Computed values

Formula & Space group & Case & Theory & Remark & Result \\
\hline
decomposition of SiCl4* to SiCl3* + Cl* over silicon-terminated Mo3Si(110) with preadsorbed bromine (7.4 atoms/nm²) & - & 1.35 nm² cell & harmonic transition-state theory on RPBE//rev-vdW-DF2 & the saddle has no imaginary mode on a rigid slab; the layer rearranges into a higher form than its reference, and a lower one may exist; a lower path may have been missed; may be too fast, as any rise to the separated fragments isn't counted & base-10 logarithm of the reaction probability per incident gas molecule at 300 °C, if not blocked by the layer -38.9 \\
amorphous gallium zinc oxide with an atomic Ga:Zn ratio of 5:1 & - & O atom (bonded to 3 Ga at 1.80 to 1.93 Å), defect-free, quenched sample 3 & r2SCAN meta-GGA & such values missed their lab check; a learned potential made the glass & ¹⁷O C_Q 5.39 MHz; EFG asymmetry parameter η 0.45 \\
monoclinic InGaZnO4 & P2/m & Li_Zn-Hf_In pair, Ga and Zn ordered in rows, charge +1, spin 1/2, on the In site with 6 O at a mean 2.19 Å, about C1 symmetry, nucleus: Ga with 5 O at 1.86 to 2.11 Å, 1.97 Å from the atom with the most spin, the lower in isotropic coupling's size of 2 such & DD-PBE0 on HSE06 geometries & - & ⁶⁹Ga nuclear quadrupole coupling eQV_zz/h 22.7 MHz; local spin population from Voronoi analysis -0.010 electrons \\
bilayer of H-MoSTe (S-Mo-Te from the bottom) on H-MoSTe (Te-Mo-S from the bottom) in AbA CbC stacking & - & sites lettered from the bottom, anions in capitals & rev-vdW-DF2 with spin-orbit coupling & not checked against measurements & absolute Γ-point VBM position (referenced to the vacuum above) -3.773 eV; fraction of the VBM state localized on layer 1 from the bottom 50 %; fraction of the VBM state localized on layer 2 from the bottom 50 %; EC − E_vac,top at 0.56 of the Γ→K path -3.602 eV; wavefunction weight on layer 1 from the bottom at the conduction band edge Ec 50 %; wavefunction weight on layer 2 from the bottom at the conduction band edge Ec 50 % \\
the gas-phase dissociative electron attachment e⁻ + Hf(NMe2)3(O2CH) → Hf(NMe2)3 + O2CH⁻ & - & - & ωB97M-V//ωB97X-D3(BJ) & not checked against measurements & thermodynamic threshold energy at 0 K 2.55 eV \\
clean 2×1-reconstructed Si(001) surface & - & band of the bend of SiH bonded to two Si and Sn (the higher in wavenumber of 2 such; one mode per cell) at the reacting site after the step SiH4(g) → SiH3* + H* (at the two atoms of one dimer (bare Si and bare Sn)), 2.4 nm² cell & r2SCAN+rVV10 & not checked against measurements; the product may have lower forms & out-of-plane IR intensity per cell 0.0 km/mol \\
amorphous multicomponent oxide with In, Ga and Zn cations in a mole ratio of 5:1:3 & - & In atom (bonded to 5 O; to 6 O without the defect; 2.39 Å from the defect) at an O vacancy (charge +2; the missing O was bonded to 1 In, 1 Ga and 1 Zn; nearest metals Ga at 1.8 Å, Zn at 2.1 Å, In at 2.4 Å, Zn at 3.3 Å and In at 3.4 Å) & LAK on r2SCAN geometries & such values missed their lab check, which had only other elements; a learned potential made the glass & ¹¹⁵In C_Q 133 MHz \\
gas-phase formation of Rh(OOH)F5 and HF from RhF6 and H2O2 by protonolysis & - & - & ωB97M-V//ωB97X-D3(BJ) & this method missed its lab check on transition metals' reaction enthalpies; spin-contaminated; a ground state's spin is unsure; a species has a lower, rearranged form & enthalpy change from reactants to products at 298 K -178.2 kJ mol⁻¹; reaction Gibbs free energy (T = 100 °C, p = 1 bar) -180.9 kJ mol⁻¹; reaction Gibbs free energy (T = 200 °C, p = 1 bar) -181.6 kJ mol⁻¹; reaction Gibbs free energy (T = 300 °C, p = 1 bar) -182.3 kJ mol⁻¹; reaction Gibbs free energy (T = 400 °C, p = 1 bar) -183.1 kJ mol⁻¹ \\